First-principles data

According to transition-state theory on rev-vdW-DF2//r²SCAN+rVV10, the reaction O-[C3H9Si]* + CoCp2 → O-Co(C5H5)* + [C3H9Si]C5H5 (CoCp2 = bis(cyclopentadienyl)cobalt) at a full inhibitor layer of (dimethylamino)trimethylsilane (bound by SiMe3(NMe2) + H* → SiC3H9* + C2H7N; 0.7 per nm²) on SiOCH model surface of methylated a-SiO2 (2.8 Si-CH3/nm², 1.4 OH/nm²) (surface cell area 1.45 nm², p = 10 Pa) (remark: not checked against measurements; a higher saddle may lie on the way; from a constrained structure, not a true saddle; one patch of a glass that a learned potential made; the slab may have a lower form; with estimated vibrations) has a common logarithm of the forward reaction rate coefficient (per second, from the adsorbed state) at 250 °C of -14.5. At the transition-state theory on rev-vdW-DF2//r²SCAN+rVV10 level, the reaction O-H* + Si3H8 → O-SiH2(SiH3)* + SiH4 on a-Al2O3 slab with 7.2 surface OH per nm² (surface cell area 1.11 nm², p = 10 Pa) (remark: this method missed its lab check on sticking probabilities; a higher saddle may lie on the way; includes a surface proton's move; one patch of a glass that a learned potential made; other bonds change too; the slab has a lower form; with estimated vibrations) shows a common logarithm of the forward reaction rate coefficient (per second, from the adsorbed state) at 250 °C of 1.6. According to transition-state theory on optB88-vdW//r²SCAN+rVV10, the reaction O-[C5H13O2Si]* + Hf(NMe2)4 → O-Hf(NMe2)3* + [C5H13O2Si]NMe2* (Hf(NMe2)4 = tetrakis(dimethylamido)hafnium) at a full inhibitor layer of trimethoxy(propyl)silane (bound by Si(nPr)(OMe)3 + H* → SiC5H13O2* + CH4O; 2.5 per nm²), less one molecule per cell, on a-HfO2 slab with 6.7 surface OH per nm² (surface cell area 1.19 nm², p = 10 Pa) (remark: not checked against measurements; from a constrained structure, not a true saddle; one patch of a glass that a learned potential made; the true top may be higher; with estimated vibrations) has a common logarithm of the forward reaction rate coefficient (per second, from the adsorbed state) at 250 °C of -8.5. At the transition-state theory on optB88-vdW//r²SCAN+rVV10 level, the reaction Ru(EtCp)2 → Ru(EtCp)* + EtCp* (Ru(EtCp)2 = bis(ethylcyclopentadienyl)ruthenium) at a full inhibitor layer of acetic acid (bound by AcOH → C2H3O2* + ½ H2; 7.4 per nm²) on bare W(110) (1.48 nm² cell, gas at 10 Pa) (remark: not checked against measurements; a surface atom is drawn up, over an unknown barrier; from a constrained structure, not a true saddle; its electronic state is in doubt; the inhibitors move aside, over an unknown barrier; with estimated vibrations) shows a common logarithm of the forward reaction rate coefficient (per second, from the adsorbed state) at 250 °C of -81.2. At the transition-state theory on HSE06-D3(BJ)//r²SCAN+rVV10 level, the reaction [C4H9S]* + Ru(EtCp)2 → EtCp* + [C4H9S]Ru(EtCp) (Ru(EtCp)2 = bis(ethylcyclopentadienyl)ruthenium) at a full inhibitor layer of butanethiol (bound by BuSH + OH* → C4H9S* + H2O; 5.7 per nm²) on OH-covered wurtzite CoO(0001) (5.7 bridging OH/nm²) as a model for the native oxide on Co (surface cell area 1.40 nm², p = 10 Pa) (remark: not checked against measurements; a structure isn't fully relaxed; from a constrained structure, not a true saddle; with estimated vibrations) shows a common logarithm of the forward reaction rate coefficient (per second, from the adsorbed state) at 250 °C of -82.8. According to transition-state theory on optB88-vdW//r²SCAN+rVV10, the reaction C6H9* + H2 → hexyne + H* at a full inhibitor layer of 3-hexyne (bound by hexyne → C6H9* + ½ H2; 3.2 per nm²) on bare ruthenium(0001) (surface cell area 1.57 nm², p = 10 Pa) (remark: r2SCAN+rVV10 missed its lab check on layers' densities and losses; a barrierless path may exist; a higher saddle may lie on the way) has a common logarithm of the forward reaction rate coefficient (per second, from the adsorbed state) at 250 °C of 10.8, a base-10 logarithm of the reverse rate coefficient in s⁻¹ at 250 °C of 8.1 and a log10 of the probability of reaction per gas-surface collision at 250 °C of -11.1. According to transition-state theory on ωB97M-V//r²SCAN+rVV10, the reaction N-H* + HfCp2Me2 → N-Hf(C5H5)2Me* + CH4 (HfCp2Me2 = bis(cyclopentadienyl)dimethylhafnium) at a full inhibitor layer of acetylacetone (enol) (bound by Hacac + NH2* → C5H7O2* + NH3; 3.4 per nm²) on amorphous Si3N4 surface with 4.3 NH2 nm⁻² and 4.3 NH nm⁻² (surface cell area 1.16 nm², p = 10 Pa) (remark: not checked against measurements; from a constrained structure, not a true saddle; its edge-sharing tetrahedra may be unusually reactive; one patch of a glass that a learned potential made; the slab has a lower form; with estimated vibrations) has a common logarithm of the forward reaction rate coefficient (per second, from the adsorbed state) at 250 °C of -67.1. At the transition-state theory on optB88-vdW//r²SCAN+rVV10 level, the reaction O-H* + MoO2Cl2 → O-MoO2Cl* + HCl at a full inhibitor layer of butanethiol (bound by BuSH + OH* → C4H9S* + H2O; 3.1 per nm²) on amorphous Ta2O5 with 4.7 OH per nm² (1.27 nm² cell, gas at 10 Pa) (remark: not checked against measurements; one patch of a glass that a learned potential made; the slab has a lower form; with estimated vibrations) shows a common logarithm of the forward reaction rate coefficient (per second, from the adsorbed state) at 400 °C of 6.5. According to transition-state theory on rev-vdW-DF2//r²SCAN+rVV10, the reaction RuO4 → RuO4* (between the inhibitors) at a full inhibitor layer of butanoic acid (bound by nPrCOOH → C4H7O2* + ½ H2; 6.1 per nm²) on bare Cu(111) (1.48 nm² cell, gas at 10 Pa) (remark: not checked against measurements; from a constrained structure, not a true saddle; the adsorbed precursor is ionized, so this holds only at about one per cell; the inhibitors move aside, over an unknown barrier; the top may be a constrained point on the way into the layer; with estimated vibrations) has a common logarithm of the forward reaction rate coefficient (per second, from the adsorbed state) at 250 °C of -6.2. According to transition-state theory on rev-vdW-DF2//r²SCAN+rVV10, the reaction Ru(chd)(CO)3 → Ru(chd)(CO)2* + CO* (Ru(chd)(CO)3 = tricarbonyl(1,3-cyclohexadiene)ruthenium) at a full inhibitor layer of butylphosphonic acid (bound by BuPO3H2 → PC4H10O3* + ½ H2; 5.6 per nm²) on bare TiN(100) slab (surface cell area 1.78 nm², p = 10 Pa) (remark: not checked against measurements; a surface atom is drawn up, over an unknown barrier; from a constrained structure, not a true saddle; its electronic state is in doubt; with estimated vibrations) has a common logarithm of the forward reaction rate coefficient (per second, from the adsorbed state) at 250 °C of -75.8. According to transition-state theory on optB88-vdW//r²SCAN+rVV10, the reaction C6H6N* + H2 → aniline + H* at a full inhibitor layer of aniline (bound by aniline + OH* → C6H6N* + H2O; 2.3 per nm²) on hydroxylated monoclinic ZrO2 (-111) surface with a bridging OH density of 4.5 nm⁻² (surface cell area 1.33 nm², p = 10 Pa) (remark: r2SCAN+rVV10 missed its lab check on layers' densities and losses; with estimated vibrations) has a common logarithm of the forward reaction rate coefficient (per second, from the adsorbed state) at 250 °C of 1.6. At the transition-state theory on rev-vdW-DF2//r²SCAN+rVV10 level, the reaction Ru(tmm)(CO)3 → Ru(tmm)(CO)2* + CO (Ru(tmm)(CO)3 = tricarbonyl(trimethylenemethane)ruthenium) at a full inhibitor layer of trimethoxy(propyl)silane (bound by Si(nPr)(OMe)3 + H* → SiC5H13O2* + CH4O; 2.0 per nm²), less one molecule per cell, on amorphous WO3 with 4.1 OH/nm² (model of the native oxide on W) (surface cell area 1.46 nm², p = 10 Pa) (remark: not checked against measurements; from a constrained structure, not a true saddle; one patch of a glass that a learned potential made; with estimated vibrations) shows a common logarithm of the forward reaction rate coefficient (per second, from the adsorbed state) at 250 °C of -8.2. At the transition-state theory on optB88-vdW//r²SCAN+rVV10 level, the reaction C3H9Si* + H2O → C3H10OSi + H* at a full inhibitor layer of (dimethylamino)trimethylsilane (bound by SiMe3(NMe2) + H* → SiC3H9* + C2H7N; 2.8 per nm²) on Cu2O(100) surface bearing 5.6 bridging OH groups per nm², representing the native oxide of copper (surface cell area 1.43 nm², p = 10 Pa) (remark: r2SCAN+rVV10 missed its lab check on layers' densities and losses; with estimated vibrations) shows a common logarithm of the forward reaction rate coefficient (per second, from the adsorbed state) at 250 °C of 2.4. According to transition-state theory on rev-vdW-DF2//r²SCAN+rVV10, the reaction [C5H14NSi]* + Hf(NMe2)4 → NMe2* + [C5H14NSi]Hf(NMe2)3* (Hf(NMe2)4 = tetrakis(dimethylamido)hafnium) at a full inhibitor layer of (dimethylamino)trimethylsilane (bound by SiMe3(NMe2) → SiC5H14N* + ½ H2; 2.0 per nm²), less one molecule per cell, on bare cobalt(0001) (surface cell area 1.47 nm², p = 10 Pa) (remark: not checked against measurements; a structure isn't fully relaxed; from a constrained structure, not a true saddle; with estimated vibrations) has a common logarithm of the forward reaction rate coefficient (per second, from the adsorbed state) at 250 °C of -10.3. At the transition-state theory on optB88-vdW//r²SCAN+rVV10 level, the reaction MoF6 → MoF5* + F* on a-TiO2 slab with 4.1 surface OH per nm² (surface cell area 1.46 nm², p = 10 Pa) (remark: r2SCAN+rVV10 missed its lab check on sticking probabilities; a lower path may exist; one patch of a glass that a learned potential made) shows a common logarithm of the forward reaction rate coefficient (per second, from the adsorbed state) at 250 °C of 10.3.